Crystal; Space group; Functional; Volume [Å3/atom]
rhombohedral KInO2; R3m, No. 160; DFT (PBEsol); 14.4